Within r²SCAN, F at the Σ3 (111)[1-10] STGB of W (bcc) (interstitial site, solute coverage 2.87 atoms/nm²) (remark: the solute changed the boundary's structure) is found to have a shortest F–W interatomic distance of 2.05 Å, a q<sub>Bader</sub>(F solute) of -0.80 e and an expansion normal to the boundary relative to the clean boundary of 0.17 Å.

Within r²SCAN, the bound F–vacancy pair, with the vacancy on the C site, in CW<sub>2</sub> (P-31m, No. 162) (minimum-energy C position, F coordination: 6 W + 1 C) is found to have a minimum F-W distance of 2.24 Å, a minimum F-C distance of 2.78 Å and an off-centre distance of fluorine from the closest ideal carbon site (vacated) of 1.85 Å.